Computed values

cobalt aluminum oxide CoAlO2 (R-3m)
functional: r2SCAN
density: 4.98 g/cm³
energy above competing phases: 193 meV/atom
cohesive energy: 5.69 eV/atom
states at Fermi level: 0.16 per eV per atom

iridium germanide Ir3Ge7 (Im-3m), (211) surface
functional: r2SCAN
work function: 4.71 eV